Calculated properties

* Zn on B's site beside an adatom of H in free-standing monolayer h-BN: HSE06 hybrid DFT (remark: depends on the cell's size; not checked against measurements) formation energy when neutral (from hcp Zn, H2 gas and α-B) 5.07 eV
* substitutional Pd at a site 1.8 Å below the Rh(100) surface: rev-vdW-DF2 signed vertical distance of Pd above the clean slab's top atoms -1.84 Å, off-site displacement of Pd 0.01 Å, minimum Pd–Rh interatomic distance 2.67 Å, partial charge on Pd from Bader analysis -0.04 e, largest atomic displacement in the host lattice 0.02 Å
* gallium on the arsenic site near the interface of Al₂O₃ on cation-terminated In₀.₅Ga₀.₅As(001), site bound to 2 Ga and 2 In in In₀.₅Ga₀.₅As, 7.9 Å from interface 2, where its lower cation-terminated (001) face meets Al₂O₃: HSE06 hybrid DFT (remark: one site in one model) total spin magnetization in charge state -1 1 μ_B, shortest bond distance from the Ga atom, to a neighboring Ga, charge state -1 2.410 Å, net atomic charge on the Ga atom from IAO population analysis, charge state -1 -0.33 e, Hirshfeld spin moment of the Ga atom carrying the most spin, charge state -1 0.23 μ_B
* NH₂(ads) on NH-precovered Ru(101̄5) with a NH areal density of 8.9 × 10^14 cm⁻², 1.35 nm² surface supercell: RPBE//rev-vdW-DF2 (remark: the same calculation in rev-vdW-DF2 missed its lab check on clean surfaces) ΔE_f [NH₃(g)/H₂(g) reference] -0.06 eV, adsorption energy relative to that on the clean surface (positive = destabilized) 0.77 eV
* 3C-silicon carbide (F4̄3m, No. 216), calcium dopant on a carbon site, defect charge +2, Ca relaxes away from the ideal site: PBEsol (partly with r2SCAN force constants) + T-matrix (remark: not checked against measurements; the defect's scattering is probably a little low; a charged defect's resonance can depend on the cell's size; from a small supercell, whose images affect the defect strongly) lowest phonon resonance frequency (sharp or broad resonance) in the scattering phase shifts 3.5 THz
* Ho-doped monoclinic Hf₀.₅Zr₀.₅O₂ (P21/c) with Ho on 12.5% of cation sites and charge-compensating vacancies on 3.12% of O sites, zero pressure, one Hf₁₄Zr₁₄Ho₄O₆₂ SQS: HSE06 hybrid DFT mean static relative permittivity at constant strain 17.9, lowest principal static dielectric constant at constant strain 15.6, intermediate principal static dielectric constant at constant strain 18.2, largest principal static dielectric constant at fixed strain 19.8
* initially bare Si(100), with buckled dimers (p(2×2)), after adsorbing 10.2 N per nm², reaction 1/2 N2(g) → N(surface), 1.18 nm² cell: rev-vdW-DF2//r2SCAN+rVV10 (remark: r2SCAN+rVV10 missed its lab check on metals; a rebuilt layer, which a real surface needn't reach) average reaction energy from zero to this coverage -1.38 eV, ΔE_r averaged over the coverage interval starting at 6.8 nm⁻² and ending at this coverage -1.70 eV
* cubic SrTiO3 (Pm-3m) with Ge on 12.5% of the Ti sites (2.1×10²¹ cm⁻³), periodic array of neutral dopants, at the undoped r2SCAN lattice, no spin-orbit coupling: HSE06 on r2SCAN geometries (remark: this method missed its lab check) calculated doping-induced change in the separation of the host-like conduction and valence band edges 0.045 eV
* sapphire (aluminum oxide), nickel dopant on an aluminum site, charge -2, spin 1/2, about C1 symmetry, nucleus: O with 3 Al at 1.77 to 1.87 Å and 1 Ni at 2.00 Å, 2.0 Å from the atom with the most spin: HSE06 hybrid DFT ¹⁷O Fermi contact term -6.12 MHz, ¹⁷O dipolar hyperfine coupling T (A∥ = a_iso + 2T) -2.10 MHz, electric quadrupole interaction constant eQV_zz/h of O-17 2.19 MHz, quadrupolar asymmetry parameter η_Q 0.75, net spin within the atom's Voronoi cell 0.004 electrons, s-orbital spin population in the atom's PAW sphere 0.001 electrons
* Zr at the coincidence interface of Cu(111) with C-terminated 3C-SiC(-1-1-1), one solute atom per 0.72 nm², matched at 13:9 surface cells, rotated by 13.9°, SiC strained by -1.4% and -1.4%: r2SCAN meta-GGA (remark: not checked against measurements; an idealized interface, with no sites tried inside the SiC; includes a transfer of charge that parted faces wouldn't have) ΔE_seg^s, bulk Cu substitutional site → SiC fracture surface (negative if segregation is favored) -3.54 eV
* β-Si₃N₄(0001) with respective NH₂ and NH surface densities of 6.0 and 6.0 nm⁻², reaction N-Ti(NH2)2(NMe2)* + NH3 → N-Ti(NH2)3* + HNMe2 (co-reactant's ligand exchange; following N-H* + Ti(NMe2)4 → N-Ti(NMe2)3* + HNMe2 and then N-Ti(NMe2)3* + NH3 → N-Ti(NH2)(NMe2)2* + HNMe2 and then N-Ti(NH2)(NMe2)2* + NH3 → N-Ti(NH2)2(NMe2)* + HNMe2; the grafted Ti is bonded to one NH of the surface), 1.50 nm² surface cell: transition-state theory on r2SCAN+rVV10 (remark: this method missed its lab check on barriers) log10 surface reaction rate constant (s⁻¹, from the adsorbed state, 300 °C) 5.6, log10 surface reaction rate constant (s⁻¹, from the adsorbed state, 400 °C) 6.7
* In-Zn-O in the amorphous phase (In:Zn at. ratio 1:1), In atom (bonded to 6 O at 2.11 to 2.40 Å), sample 5, generated by quenching, no defect introduced: r2SCAN with semicore states (remark: such values missed their lab check, which had only other elements; a learned potential made the glass) C_Q(¹¹⁵In) -216 MHz
* CH3CH2CH2CH2 adsorbed on Al/Cu-terminated η2-CuAl(001) (axes b < c < a): RPBE//rev-vdW-DF2 (remark: the same calculation in rev-vdW-DF2 missed its lab check) ΔE_f [CH₄(g)/H₂(g) reference] 2.79 eV
* SiH3 adsorbed on Si-terminated PtSi(011) (axes b < a < c) precovered with 5.1 F per nm², 1.58 nm² cell: RPBE//rev-vdW-DF2 (remark: the same calculation in rev-vdW-DF2 missed its lab check on clean surfaces) ΔE_f [SiH₄(g)/H₂(g) reference] 0.23 eV, adsorption energy relative to that on the clean surface (positive = destabilized) 0.82 eV
* hydroxylated (001) surface of monoclinic ZrO₂ with 7.5 bridging OH groups per nm², Al atom (in C4H10Al; bonded to 2 C, and to 2 O of the surface) of the adsorbed product of the step O-H* + AlEt3 → O-AlEt2* + C2H6, adsorbed at an areal density of 0.93/nm²: r2SCAN on r2SCAN+rVV10 geometries (remark: the product may have lower forms) ground-state QTAIM charge of Al 2.35 e, Bader charge of Al with the core hole (hole charge included) 2.54 e, ΔN_Bader of the adsorbate (core-hole state minus ground state, overestimates charge transfer) 0.26
* OH-terminated anatase TiO₂(001) (4.7 terminal OH nm⁻²), Ti atom (in C6H18N3O3Ti; bonded to 3 N, and to O of the surface) of the adsorbed product of the step O-Ti(NMe2)3* + O3 → O-Ti(NMe2)2(NMeCH2-OOOH)* (earlier: Ti(NMe2)4 binds at O-H and loses NMe2 as HNMe2), adsorbed at an areal density of 0.78/nm²: PBEsol ΔSCF on r2SCAN+rVV10 geometries (remark: its lab check passed, but had no case like this; the real surface's full reconstruction is left out; its calibration, in a metal, may not carry over; the product may have lower forms; less sure for a transition metal in a compound) BE(Ti 2p3/2) relative to E_vac of the surface prior to adsorption (single-line experimental calibration) 461.12 eV